Computed values

WC gives MgSc₂Ir in P4/mmm a formation energy of -0.55 eV per atom.

DFT-PBEsol gives Pd₅Al₃ in Cmmm a formation energy of -0.86 eV per atom.

mBEEF gives YVIr₂Sb₂ in Pmn2₁ (remark: doubtful: it includes the strain energy of another functional's geometry) a formation energy of -0.79 eV per atom.

DFT (LDA) gives CaLaSn₄ in F4̄3m a formation energy of -0.41 eV per atom.

SevenNet-0 (machine-learned potential) predicts that MnPt2Al4 in R-3m has a formation energy of -0.84 eV per atom.

DFT-PBEsol gives Al2Ti2O7 in Fd-3m a formation energy of -2.64 eV per atom.

DFT-PBEsol gives Ag₉Al₅Si in R3 a formation energy of 0.00 eV per atom.

rev-vdW-DF2 gives Ta₂NbWSe₈ in Pmm2 a formation energy of -0.75 eV per atom.